Computed values

According to LAK, L21 LaAg₂In (r2SCAN structure) (remark: the lattice has imaginary phonons at 295 K in one or more functionals) has an average Fermi velocity of 6.84 ×10⁵ m/s.

At the ωB97X-D3(BJ) level, gaseous MoCpMe⁺ (quartet, cation of: (cyclopentadienyl)(methyl)molybdenum) shows a Hirshfeld charge on Mo of 0.78 e, a Cp ligand charge (Hirshfeld) of 0.31 e, a charge on the methyl ligand from Hirshfeld population analysis of -0.09 e, a spin population (Hirshfeld) of the molybdenum atom of 2.72, a Hirshfeld spin population on the Cp ligand of 0.20 and a Hirshfeld spin on the Me ligand of 0.08.

According to ωB97X-D3(BJ), gaseous TaCl4(NEt2) (name: tetrachloro(diethylamido)tantalum) has a shortest central atom–ligand distance d(Ta–Cl) of 2.315 angstrom, a longest Ta–Cl distance from the central atom to a ligand of 2.339 angstrom, a d(Ta–N) of 1.894 angstrom, a smallest Cl–Ta–Cl valence angle of 87 deg, a maximum bond angle θ(Cl-Ta-Cl) of 164 deg and a smallest ∠(Cl–Ta–N) of 98 deg.

According to PBEsol ΔSCF on r²SCAN+rVV10 geometries, an F atom (bonded to Si) of intact adsorbed SiF2 on amorphous SiO2 with 4.1 OH per nm² (coverage 0.69 per nm²) (remark: not checked against measurements; one small patch, and a learned potential made the glass; the surface is metastable, as it has a lower form; at best metastable, as a reacted form is lower) has a ΔBE(F 1s) vs. F bonded to Si in SiF₂(g) of -2.02 eV.

At the GGA-PBEsol level, m-Hf₀.₅Zr₀.₅O₂ (P21/c) (clamped to the polar phase's (001) plane at -1% biaxial strain, in its own lowest orientation, one quasi-random Hf16Zr16O64 cell) (remark: not checked against measurements) shows a shortest pseudocubic lattice parameter of 4.984 angstrom, an intermediate pseudocubic lattice constant of 5.190 angstrom and a longest pseudocubic lattice constant of 5.313 angstrom.

At the ωB97M-V without VV10//ωB97X-D3(BJ) level, gaseous SiH2(iBu) (name: dihydrido(isobutyl)silicon) shows a dipole moment of 1.04 D.

At the transition-state theory on r²SCAN+rVV10 level, the ligand transfer F* + HCl → Cl* + HF, which hands Cl to a top Li atom (originally bonded to 5 F) on (100) surface of LiF (1.18 nm² cell) (remark: this method missed its lab check on barriers; a lower path may exist) shows a log10 of the rate in s⁻¹ at which a free site reacts over the barrier with the gas at 1 Torr, 150 °C of -4.0, a log10 of the rate in s⁻¹ at which a free site reacts over the barrier with the gas at 1 Torr, 250 °C of -2.6, a log10 of the rate in s⁻¹ at which a free site reacts over the barrier with the gas at 1 Torr, 350 °C of -1.7, a base-10 logarithm of the forward rate constant in s⁻¹ at 150 °C, with the adsorbed state as the initial state of 2.0, a base-10 logarithm of the forward rate constant in s⁻¹ at 250 °C, with the adsorbed state as the initial state of 4.0 and a base-10 logarithm of the forward rate constant in s⁻¹ at 350 °C, with the adsorbed state as the initial state of 5.3.

At the a mean-field microkinetic model on r²SCAN+rVV10//rev-vdW-DF2 (worse than guessing on published processes) level, thermal-mode ALD of CoSi₂, step 1 Co(CH₂CHCH₂)(CO)₃, step 2 Si₂Cl₆, step 3 H₂, on the Si-terminated CoSi₂(111) growth surface (doses: 10 Pa for 2 s then 100 Pa for 10 s then 100 Pa for 10 s, with 5 s purges) (remark: this model missed its lab check; growth from the precursor alone may be false; the model has no sink for the precursor's carbon, so any that stays limits growth; no growth of CoSi2, with solid SiO2 favoured; that may be false, as this functional puts deposition too far uphill) shows a net Co GPC at 200 °C of 0.00 atoms/nm² and a net Si GPC at 200 °C of 0.00 atoms/nm².

According to optB88-vdW//rev-vdW-DF2, cyclo[CCH2CHCHCHCH2CH2CH] adsorbed on Si-terminated IrSi(011) (axes b < a < c) (remark: the same calculation in rev-vdW-DF2 missed its lab check) has an E_form using CH₄ gas and H₂ gas as references of 7.49 eV.

At the ωB97M-V//PBE0-D3(BJ) level, the gas-phase reaction Mo(NtBu)2(OtBu)2 → Mo(NtBu)2(OtBu) + OtBu (remark: not checked against measurements) shows a bond dissociation enthalpy (BDE) at 298 K of 386.7 kJ mol⁻¹, a ΔG (298 K, 1 bar) of 318 kJ mol⁻¹, a ΔG (500 K, 1 bar) of 269 kJ mol⁻¹ and a ΔG (700 K, 1 bar) of 220 kJ mol⁻¹.

At the rev-vdW-DF2 level, Gd(C₅H₅)₃(s) (molecules joined by long bonds, space group P21/c, 8 formula units per primitive cell, hypothetical packing copied from the Ho analogue) (remark: this method missed its lab check on differences between like compounds; this functional's sublimation energies depend on the pseudopotentials) shows a ΔE_sub (static, no vibrations) of 139.7 kJ mol⁻¹, an approximate solid-to-gas enthalpy change at 298 K (static energy change − 2RT) of 134.8 kJ mol⁻¹, a crystal dissociation energy into unrelaxed monomers of 164.2 kJ mol⁻¹ and an intramolecular energy change on going from the crystal conformation to the relaxed gas-phase conformation of -24.4 kJ mol⁻¹.

At the harmonic transition-state theory on rev-vdW-DF2 level, the dissociation of adsorbed SiF₂I₂ into adsorbed SiF₂I and adsorbed I on the Ru/Si-terminated (110) surface of CsCl-type RuSi (remark: this method missed its lab check on barriers; it probably has a faster way to split) shows a log10 of the backward rate constant in site⁻¹ s⁻¹ at 300 °C and unit coverages of -4.7 and a log10 of the reactive sticking coefficient at 300 °C of 0.0.

According to GGA-PBEsol, atomic oxygen adsorbed on the (111) surface of Rh (Fm-3m, cubic) (unreconstructed, with the B step (close-packed, with a triangular microfacet), on the vicinal (332) surface with terraces 12.3 Å wide, one O per 8.0 Å of step, with O in the terrace's middle, in an hcp hollow, bonded to 3 Rh of the terrace) has a height h above the ideal (unrelaxed) terrace of 1.19 angstrom and a minimum O-Rh distance of 1.97 angstrom.

At the r²SCAN level, hafnium-doped β-Ga₂O₃ (C2/m) at a doping level of 6.3×10²⁰ cm⁻³ (1.67% of the gallium sites) (periodic array of neutral dopants, site beside 6 O, at the undoped r2SCAN lattice, no spin-orbit coupling) (remark: not checked against measurements) shows a calculated Eg (undoped host) of 2.964 eV.

According to B2GP-PLYP-D3(BJ)//ωB97X-D3(BJ), the electron-attachment-induced cleavage of vapor-phase ReOF₄ into neutral ReF₄ and the atomic oxygen anion (remark: not checked against measurements) has a 0 K thermochemical threshold energy of 5.14 eV.

According to rev-vdW-DF2, the reaction Al(Me-amd)Cl2* → Al(Me-amd)Cl* + Cl* on Al-terminated RuAl(100) (Me-amd: N,N'-dimethylacetamidinate) (remark: this method puts whole depositions too far uphill) has a ΔEr (each adsorbed species calculated separately) of 0.35 eV.